Simulation summary

When a nickel atom occupying an indium lattice site in zinc-blende indium(III) phosphide (charge-state-specific ground-state geometry) is calculated with HSE06, the relaxation volume (charge 0) is -18.5 Å³, the slope of the formation energy with tensile biaxial strain in the (001) plane (charge 0) is 74 meV/% and the slope of the formation energy with tensile strain under uniaxial stress along [110] (charge 0) is 37 meV/%. When the band of the rock of NH2 bonded to Si (the lower in wavenumber of 2 such; one mode per cell) at the reacting site after the step Ru(chd)(CO)3 → Ru(chd)(CO)2* + CO (chd = 1,3-cyclohexadiene) on β-Si3N4(0001) with 6.0 NH2 and 6.0 NH per nm² (1.5 nm² cell) is calculated with r2SCAN+rVV10 (remark: not checked against measurements; the product may have lower forms), the infrared intensity (per cell, field normal to the surface) is 0.7 km/mol.